DFT results

According to PET-MAD, in a cluster expansion on structures that the potential relaxed and DFT didn't, BaCaMgP2 [Cmc21, No. 36] (pair: Ba Ca) (remark: from a poor fit) has a share of antisites at 1000 K by a learned potential's cluster expansion of 0.8 %. According to PET-MAD, in a cluster expansion on structures that the potential relaxed and DFT didn't, Hf7ZrO16 [P1, No. 1] (pair: Hf Zr) has a share of antisites at 1000 K by a learned potential's cluster expansion of 87.5 % and an ordering energy by a learned potential's cluster expansion of 0.0 meV per atom.